DFT results

Crystal; Symmetry; Case; Theory; Result
Zn₃Si₅; R3̄m; using the Zn₃Ga₅ cell parameters; DFT-HSE06; density of states within about 0.2 eV of the Fermi level 0.356 states/eV per atom
NbMoN; P4/nmm; -2% biaxial strain in the (001) plane; DFT-PBEsol; "density of states within about 0.2 eV of the Fermi level 0.271 states/eV per atom; energy relative to the unstrained cell 21.73 meV/atom; mean in-plane stress, positive in tension -14.74 GPa"